Simulation summary

clean, 2×1-reconstructed (001) face of silicon, band of the bend of GeH bonded to Ge and two Si (2 modes per cell) at the reacting site after the step Ge2H6(g) → Ge2H5* + H* (at the two atoms of one dimer (bare Ge and bare Ge)), cell area 2.4 nm² | PBEsol (remark: not checked against measurements; the product may have lower forms) | infrared band strength per cell for out-of-plane polarisation: 0.3 km/mol
a-SiO2 surface at a coverage of 4.1 OH/nm², band of the Si-O stretch of OH bonded to Si (the lower in wavenumber of 2 such; one mode per cell) at the reacting site before the step O-H* + O-Hf(C5H5)(NMe2)2* → (O)2Hf(C5H5)(NMe2)* + HNMe2 (earlier: HfCp(NMe2)3 binds at O-H and loses NMe2 as HNMe2), cell area 1.5 nm² | PBEsol (remark: not checked against measurements; one small patch, and a learned potential made the glass) | infrared band strength per cell for out-of-plane polarisation: 1.6 km/mol
a-InGaZnO4 surface at a coverage of 6.9 OH/nm², band of the Ga-C stretch of CH3 bonded to Ga (one mode per cell) at the reacting site after the step O-GaMe2* + H2O → O-GaMe(OH)* + CH4 (earlier: GaMe3 binds at O-H and loses Me as CH4), cell area 1.2 nm² | PBEsol (remark: not checked against measurements; one small patch, and a learned potential made the glass; the product may have lower forms; rough, from few k-points) | IR band intensity per simulation cell (sum over both field directions parallel to the surface): 19 km/mol
α-Al2O3(1-102) (hydroxylated, terminal OH: 4.1 nm⁻², bridging OH: 4.1 nm⁻²), band of the Al-O stretch of OH bonded to Al (one mode per cell) at the reacting site before the step O-H* + SiMe3(NMe2) → O-SiMe3* + HNMe2, cell area 1.2 nm² | rev-vdW-DF2 (remark: not checked against measurements) | infrared band strength per cell for out-of-plane polarisation: 27 km/mol
hydroxylated monoclinic HfO2(-111) with terminal and bridging OH densities of 2.3 and 2.3 nm⁻² respectively, band of the antisymmetric Al-C stretch of CH2 bonded to Al and C (mixed with the bend of OH bonded to Al and Hf; one mode per cell) at the reacting site after the step O-H* + AlEt3 → O-AlEt2* + C2H6, cell area 1.3 nm² | rev-vdW-DF2 (remark: not checked against measurements; the product may have lower forms) | infrared band strength per cell for out-of-plane polarisation: 1.5 km/mol
β-Si3N4(0001) with 6.0 NH2 and 6.0 NH per nm², band of the Si-N stretch of NH2 bonded to Si (the higher in wavenumber of 2 such; 2 modes per cell) at the reacting site after the step N-H* + Hf(NMe2)4 → N-Hf(NMe2)3* + HNMe2, 1.5 nm² cell | rev-vdW-DF2 (remark: not checked against measurements; the product may have lower forms) | infrared band strength per cell for out-of-plane polarisation: 13 km/mol